{"compound": "NaK2As", "space_group": "P63/mmc", "method": "DFT (r2SCAN)", "K_0 [GPa]": 18}
{"compound": "CrBa3O5", "space_group": "I4/mcm", "method": "r2SCAN+U", "K_0 [GPa]": 78}
{"compound": "Al2VSe4", "space_group": "P-3m1", "method": "r2SCAN+rVV10", "K_0 [GPa]": 37}
{"compound": "MgMoN2", "space_group": "P63/mmc", "method": "DFT (r2SCAN)", "K_0 [GPa]": 264}
{"compound": "CaZrMn4Si4", "space_group": "P4/mmm", "method": "DFT (r2SCAN)", "K_0 [GPa]": 128}
{"compound": "lanthanum diarsenide (LaAs2)", "space_group": "P21/c", "method": "DFT (r2SCAN)", "K_0 [GPa]": 65}
{"compound": "Al17La2", "space_group": "R-3m", "method": "DFT (r2SCAN)", "K_0 [GPa]": 81}
{"compound": "Fe13Co3", "space_group": "P4/mmm", "method": "DFT (r2SCAN)", "K_0 [GPa]": 193}
{"compound": "diiron nitride (Fe2N)", "space_group": "P-1", "measured": "Fe2N (ζ, Pbcn): bulk modulus = 162 GPa", "method": "DFT (r2SCAN)", "K_0 [GPa]": 170}
{"compound": "barium pernitride (BaN2)", "space_group": "C2/c", "system": "no spin", "method": "DFT (r2SCAN)", "K_0 [GPa]": 56}
{"compound": "BaFeTeO6", "space_group": "P312", "method": "r2SCAN+U", "K_0 [GPa]": 93}
{"compound": "SbTeBr", "space_group": "P3m1", "method": "r2SCAN+rVV10", "K_0 [GPa]": 24}
{"compound": "CuCo2S4", "space_group": "Fd-3m", "method": "r2SCAN+rVV10", "K_0 [GPa]": 129}
{"compound": "Mn2Nb Laves phase", "method": "DFT (r2SCAN)", "K_0 [GPa]": 112}
{"compound": "CdHg2Te2S", "space_group": "Imm2", "method": "r2SCAN+rVV10", "K_0 [GPa]": 48}
{"compound": "rock-salt MgS", "space_group": "Fm-3m", "measured": "bulk modulus = 78.9 GPa", "method": "DFT (r2SCAN)", "K_0 [GPa]": 80}